Simulation summary

Co(0001) (clean surface), S atom (in C6H5S; bonded to C, and to 2 Co of the surface) of reacted PhSH (split into C6H5S (on Co) and H (on Co)), surface coverage 1.19 nm⁻² by r²SCAN on r²SCAN+rVV10 geometries (remark: other products may be lower) => Bader charge of S (ground state) -0.27 e, Bader charge of S (with the core hole, counting its charge) -0.28 e, adsorbate's gain of Bader electrons with the core hole (which overstates the charge transfer) 0.81
Cu (Fm-3m), sulfur diffusing interstitially, highest-lying saddle configuration for diffusion in 3D, sulfur neighboured by 6 Cu, host copper dislodged from lattice sites by r2SCAN => Bader charge of S -0.69 e, Bader volume of S 13.7 Å³
OH-terminated m-HfO2(-111) (terminal OH: 2.3 nm⁻², bridging OH: 2.3 nm⁻²), S atom (bonded to H and C, and to Hf of the surface; donating an H bond to O) of intact adsorbed EtSH, surface coverage 0.76 nm⁻² by r²SCAN on r²SCAN+rVV10 geometries => Bader charge of S (ground state) -0.23 e, Bader charge of S (with the core hole, counting its charge) -0.15 e, adsorbate's gain of Bader electrons with the core hole (which overstates the charge transfer) 0.22
α-quartz SiO2 (P3_221), S_O–Al_Si pair, charge +1, atom: S with 1 O at 1.79 Å and 1 Si at 2.18 Å, part of the defect by r2SCAN => Bader charge of S (ground state) -0.16 e
clean (110)-oriented RuAl surface, S atom (bonded to 2 Ru and Al of the surface) of reacted COS (split into CO (on Ru) and S (on Al and Ru)), surface coverage 1.00 nm⁻² by r²SCAN on r²SCAN+rVV10 geometries (remark: other products may be lower) => Bader charge of S (ground state) -0.75 e, Bader charge of S (with the core hole, counting its charge) -0.62 e, adsorbate's gain of Bader electrons with the core hole (which overstates the charge transfer) 0.89
a-Al2O3 (7.2 OH/nm²), S atom (in a molecule with no bond to the surface; bonded to H and C) of intact adsorbed PhSH, surface coverage 0.90 nm⁻² by r²SCAN on r²SCAN+rVV10 geometries (remark: one small patch, and a learned potential made the glass; the surface is metastable, as it has a lower form) => Bader charge of S (ground state) 0.04 e, Bader charge of S (with the core hole, counting its charge) -0.07 e, adsorbate's gain of Bader electrons with the core hole (which overstates the charge transfer) 0.11
Mo(110) (clean surface), S atom (bonded to 4 Mo of the surface) of reacted COS (split into CO (on Mo) and S (on Mo)), surface coverage 0.89 nm⁻² by r²SCAN on r²SCAN+rVV10 geometries (remark: other products may be lower) => Bader charge of S (ground state) -0.88 e, Bader charge of S (with the core hole, counting its charge) -0.66 e, adsorbate's gain of Bader electrons with the core hole (which overstates the charge transfer) 0.80
2H-WS2 (P6_3/mmc), Se_S center, 2H polytype, at the measured lattice, charge 0, atom: S with 3 W at 2.40 Å, 3.4 Å from the defect by r2SCAN => Bader charge of S (ground state) -0.69 e, change in the Bader charge of S (from the perfect crystal) -0.01 e
zinc-blende ZnS(110), with one H2S for each top Zn, a third of them split into SH and H, surface S atom (bonded to H and Zn, and to Si of the adsorbate; 0.1 Å below the adsorbate-free surface's top heavy atom) beside the adsorbed product of the step S-H* + SiMe3(NMe2) → S-SiMe3* + HNMe2, surface coverage 0.82 nm⁻² by r²SCAN on r²SCAN+rVV10 geometries (remark: the surface is metastable, as it has a lower form; the product may have lower forms) => Bader charge of S (ground state) -0.65 e, Bader charge of S (with the core hole, counting its charge) -0.45 e
W(110) (clean surface), S atom (bonded to H and C, and to 2 W of the surface) of intact adsorbed HexSH, surface coverage 0.88 nm⁻² by r²SCAN on r²SCAN+rVV10 geometries (remark: at best metastable, as a reacted form is lower) => Bader charge of S (ground state) -0.28 e, Bader charge of S (with the core hole, counting its charge) -0.41 e, adsorbate's gain of Bader electrons with the core hole (which overstates the charge transfer) 0.76
SiC (P6_3mc), S on C's site at the single Shockley stacking fault (3,1) on (0001), 4H stacking, Zhdanov indices ordered towards the Si face, total charge 0 e by r²SCAN (VASP) => Bader charge of S (on the site nearest the fault plane) -1.6 e, shortest S-Si distance (on the site nearest the fault plane) 2.203 Å, displacement of S off its site (on the site nearest the fault plane) 0.02 Å, Bader charge of S (far from the fault) -1.6 e, shortest S-Si distance (far from the fault) 2.162 Å, displacement of S off its site (far from the fault) 0.07 Å
Al2Cu (I4/mcm), sulfur diffusing interstitially, highest saddle point for 3D diffusion, S coordinated by 4 Al and 2 Cu, host Al displaced from lattice sites by r2SCAN => Bader charge of S -1.57 e, Bader volume of S 19.5 Å³